DFT results

crystal & symmetry & system & functional & result \\
\hline
GaCuMg & I4mm & in the unit cell of MgPdGa & PBEsol & (ρλ)_ab 7.663 10⁻¹⁶ Ω m²; ρλ along the c-axis 11.28 10⁻¹⁶ Ω m² \\
NiCuY$_2$ & P4/mmm & - & PBEsol & (ρλ)_ab 8.562 10⁻¹⁶ Ω m²; ρλ along the c-axis 9.599 10⁻¹⁶ Ω m²; Hill-averaged Poisson ratio 0.318; longitudinal acoustic velocity (polycrystalline average) 4.519 km/s; S-wave velocity of the polycrystalline material 2.335 km/s; Debye temperature from elastic constants 290.0 K \\
AlAu$_2$Zn & P4/mmm & - & PBEsol & (ρλ)_ab 9.662 10⁻¹⁶ Ω m²; ρλ along the c-axis 10.83 10⁻¹⁶ Ω m² \\
Ga$_2$CuHf & P4/mmm & in the unit cell of TaCuGa$_2$ & PBEsol & (ρλ)_ab 16.35 10⁻¹⁶ Ω m²; ρλ along the c-axis 10.25 10⁻¹⁶ Ω m² \\